At the r2SCAN+D3(BJ)-ATM level, Ag1 Cs2 F6 Ga1 (Fm-3m) shows an orientationally averaged electronic relative permittivity εr,∞ of 2.529, an orientationally averaged refractive index in the long-wavelength limit of 1.590 and an optical birefringence (extraordinary minus ordinary) of 0.000.
According to HLE16, As1 Cs2 N1 O6 (Pmm2) has an orientationally averaged electronic relative permittivity εr,∞ of 2.198 and an orientationally averaged refractive index in the long-wavelength limit of 1.482.
At the DFT (r2SCAN) level, Ca2 Cs4 S1 Te3 (Cm) shows an orientationally averaged electronic relative permittivity εr,∞ of 3.574 and an orientationally averaged refractive index in the long-wavelength limit of 1.890.
At the N12 level, As1 I2 Mg4 P1 (P2/m) (remark: doubtful) shows an orientationally averaged electronic relative permittivity εr,∞ of 8.194 and an orientationally averaged refractive index in the long-wavelength limit of 2.862.
According to DFT (PBEsol), Li2InGaSe4 (I-42m) (remark: doubtful) has an orientationally averaged electronic relative permittivity εr,∞ of 6.258 and an orientationally averaged refractive index in the long-wavelength limit of 2.502.
At the DFT (r2SCAN) level, pyrochlore lutetium dititanate shows an orientationally averaged electronic relative permittivity εr,∞ of 5.474, an orientationally averaged refractive index in the long-wavelength limit of 2.340 and an optical birefringence (extraordinary minus ordinary) of 0.000.
At the DFT (PBEsol) level, F1 Lu1 Se1 (Cmcm) shows an orientationally averaged electronic relative permittivity εr,∞ of 5.426 and an orientationally averaged refractive index in the long-wavelength limit of 2.329.
According to DFT (PBEsol), Ir1 Nb1 Pb1 (F-43m) (remark: doubtful) has an orientationally averaged electronic relative permittivity εr,∞ of 24.01 and an orientationally averaged refractive index in the long-wavelength limit of 4.900.
At the DFT (r2SCAN) level, Cd2 Hg1 S6 Zn3 (P3m1) (remark: doubtful) shows an orientationally averaged electronic relative permittivity εr,∞ of 5.947 and an orientationally averaged refractive index in the long-wavelength limit of 2.439.
According to r2SCAN+D3(BJ), Cl1 F1 O6 S2 Sc2 (Pm) (using the Sc2Se2O6ClF cell parameters) has an orientationally averaged electronic relative permittivity εr,∞ of 3.008 and an orientationally averaged refractive index in the long-wavelength limit of 1.734.
According to DFT (PBEsol), Cl1 O2 Rb1 (Cmcm) ([001], [100] shear strain component = +1.8%) has an orientationally averaged electronic relative permittivity εr,∞ of 2.601 and an orientationally averaged refractive index in the long-wavelength limit of 1.613.
At the r2SCAN+D3(BJ) level, Ba2 Br3 H3 O3 Sr1 (R3) (under uniaxial strain of +2% in the [11-20] direction, other dimensions fixed) shows an orientationally averaged electronic relative permittivity εr,∞ of 2.999 and an orientationally averaged refractive index in the long-wavelength limit of 1.732.
At the DFT (r2SCAN) level, F2 S1 Sr2 (I4/mmm) shows an orientationally averaged electronic relative permittivity εr,∞ of 3.405, an orientationally averaged refractive index in the long-wavelength limit of 1.845 and an optical birefringence (extraordinary minus ordinary) of -0.113.
According to DFT (PBEsol), Li2ZnBr4 (lithium tetrabromozincate) (P-42m) has an orientationally averaged electronic relative permittivity εr,∞ of 3.174, an orientationally averaged refractive index in the long-wavelength limit of 1.781 and an optical birefringence (extraordinary minus ordinary) of 0.004.
At the SOGGA level, HfSnO4 (C2/c) shows an orientationally averaged electronic relative permittivity εr,∞ of 4.940 and an orientationally averaged refractive index in the long-wavelength limit of 2.223.
At the DFT (PBEsol) level, K4 Li2 Na2 Se1 Te3 (Fmm2) shows an orientationally averaged electronic relative permittivity εr,∞ of 4.349 and an orientationally averaged refractive index in the long-wavelength limit of 2.086.